We ran PET-MAD-S 1.6 (machine-learned potential) on orthorhombic Mo2CSi (Pmm2) and found that its bulk modulus B_0 is 231 GPa.

When tetragonal Y3LuZn2In2 (P-4m2) is calculated with r2SCAN, the bulk modulus B_0 is 66 GPa.

We ran PBEsol on rhombohedral Sr2PtSe (R-3m) and found that its bulk modulus B_0 is 47 GPa.

When tetragonal B4P2AsSb (P-4m2) is calculated with PET-OMat-S (machine-learned potential), the bulk modulus B_0 is 130 GPa.